Compound & Case & Theory & Remark & Binding energy of the complex (positive = bound) for Fermi level at the host's own trapped hole's level [eV] \\
\hline
ferroelectric orthorhombic HfO$_2$ & F–Y defect pair (F$_{O}$–Y$_{Hf}$) & DFT-HSE06 & the host may rearrange around Y_Hf(+1) & 0.12 \\